[r2SCAN+rVV10] fluorinated monoclinic HfO2(-111), with 18.3 F per nm², reaction Hf(C2H5)2* + F* + Zn(C2H5)2(g) → Hf(C2H5)3* + ZnF(C2H5)(g) at a top Hf atom (originally bonded to 6 F; already out on the surface, 6.3 Å from its lattice site), in a rebuilt form of the surface, 1.31 nm² cell (remark: not checked against measurements; the surface has many rebuilt forms, and lower ones may exist; the surface is metastable, as it has a lower form): ΔE_rxn for the ligand-uptake step = 1.29 eV
[ωB97M-V//r2SCAN+rVV10] NiCl2(10-14) with one added NiCl2 unit, reaction Ni(NMe3)* + NMe3(g) → Ni(NMe3)2* at the added Ni atom (originally bonded to 4 Cl), 1.44 nm² cell (remark: not checked against measurements): ΔE_rxn for the ligand-uptake step = -0.87 eV
[ωB97M-V//r2SCAN+rVV10] amorphous SiO2 presenting 1.4 free OH per nm², reaction Si(HCOO)3* + HCOOH(g) → Si(HCOO)4* + H* (on O) at a top Si atom (originally bonded to 4 O), 1.45 nm² surface cell (remark: not checked against measurements; a state is an ion pair, not a neutral adsorbed molecule; a state may be metastable; another Si also takes a fifth neighbour, which the equation doesn't show; one patch of a glass that a learned potential made; the site is in a strained three-membered ring; the surface is metastable, as it has a lower form): ΔE_rxn for the ligand-uptake step = -0.78 eV
[r2SCAN+rVV10] fluorinated α-Al2O3 (0001) surface with an F coverage of 10.2 nm⁻², reaction Al(NMe2)2* + F* + HNMe2(g) → Al(NMe2)3* + HF(g) at a top Al atom (originally bonded to 3 F and 3 O), after surface restructuring, in a cell of 1.37 nm² (remark: not checked against measurements; a state may be metastable; the surface has many rebuilt forms, and lower ones may exist): ΔE_rxn for the ligand-uptake step = 1.66 eV